Computed values

crystal  case  functional  remark  energy relative to the preferred form with site symmetry m-3m [eV]  average first-shell distance around molybdenum [angstrom]  shortest bond length around Mo [angstrom]  maximum nearest-neighbor (NN) distance d_max of Mo [angstrom]  displacement Δr of Mo relative to the host lattice site [angstrom]  magnetic moment per impurity atom [μB]
Mo_Ti-doped cubic SrTiO3 (Pm-3m) at 6.25% Ti-site occupancy (1.0×10^21 cm^-3)  periodic array of neutral dopants, at the undoped r2SCAN lattice, a competing form, site symmetry 4/mmm  DFT (r2SCAN)  not checked against measurements  -0.030  1.971  1.957  1.999  0.00  2